Simulation summary

With r²SCAN on r²SCAN+rVV10 geometries, we obtain for a surface Al atom (bonded to 9 Al, and to Ti of the adsorbate; 0.1 Å below the adsorbate-free surface's top heavy atom; one of 2 alike) beside the adsorbed product of the step TiCl4 → TiCl3* + Cl* on bare Al(111) (coverage 0.91 per nm²) (remark: the product may have lower forms) a Bader charge of Al (ground state) of 0.07 e and a Bader charge of Al (with the core hole, counting its charge) of -1.58 e.
Calculations on Al on Zr's site next to Ti on Hf's site in HfZrO4 (space group Pc) (polar orthorhombic phase, Hf and Zr in alternate (001) planes, charge -1, atom: Al with 6 O at 1.91 to 2.10 Å, part of the defect) with DFT (r2SCAN) yield a Bader charge of Al (ground state) of 2.52 e.
With DFT (r2SCAN), we obtain for a nearest-neighbor C_O–Zn_Al pair in sapphire (Al2O3) (q = +1) a Bader charge of Al (one atom 3.2 Å from the defect's centre) of 2.52 e, a Bader charge of O (one atom 4.7 Å from the defect's centre) of -1.68 e, a Bader charge of O (one atom 4.8 Å from the defect's centre) of -1.68 e and a Bader charge of Al (one atom 4.8 Å from the defect's centre) of 2.51 e.
With DFT (r2SCAN), we obtain for aluminum diffusing interstitially in NiSi2 (nickel silicide) (space group #225) a Bader charge of Al (at the transition state) of 2.15 e, a magnetic moment of Al (at the transition state) of 0 μB, a relaxation volume (at the transition state) of 20.6 Å³, a shortest Al-Ni distance (at the transition state) of 2.35 Å and a shortest Al-Si distance (at the transition state) of 2.37 Å.
Calculations on a surface Al atom (bonded to F and 3 N; 1.7 Å below the adsorbate-free surface's top heavy atom) beside intact adsorbed BCl3 on AlN(0001) with 3/4 ML of F (1 ML = one per top-layer Al atom) (areal coverage of 1.00 per square nanometer) with r²SCAN on r²SCAN+rVV10 geometries (remark: the slab has an unscreened polarization field; a bond of the surface opens) yield a Bader charge of Al (ground state) of 2.43 e and a Bader charge of Al (with the core hole, counting its charge) of 2.77 e.
With r²SCAN on r²SCAN+rVV10 geometries, we obtain for an Al atom (bonded to 3 H and N, and to 3 Mo of the surface) of intact adsorbed AlH3(NMe3) on pristine molybdenum (110) substrate (areal coverage of 0.89 per square nanometer) (remark: at best metastable, as a reacted form is lower) a Bader charge of Al (ground state) of 1.96 e, a Bader charge of Al (with the core hole, counting its charge) of 1.21 e and an adsorbate's gain of Bader electrons with the core hole (which overstates the charge transfer) of 1.27.